DFT results

When the point defect Ta_i in beta-trisilicon tetranitride (charge +1, spin 1, about S6 symmetry, nucleus: Ta with 6 N at 2.40 to 2.41 Å, part of the defect and with the most spin) is calculated with r2SCAN on HSE06 geometries (remark: transition-metal guests' couplings missed their lab check; the orbital term is left out, and may be large; the isotropic part lacks core polarization; in a test radical the isotropic part was over 25% off the all-electron value), the axial ¹⁸¹Ta hyperfine coupling b (A∥ = a + 2b) is -7.27 MHz.